Calculated properties

| crystal | symmetry | lab value | theory | computed smallest direct gap [eV] |
|---|---|---|---|---|
| triclinic MnSi2O6 | P-1, No. 2 | - | r²SCAN+U+rVV10 | 2.55 |
| cubic Mg2Ge | - | smallest direct gap = 1.64 eV (antifluorite, E0 transition at k = 0, tentative assignment, electroreflectance) | HSE | 1.75 |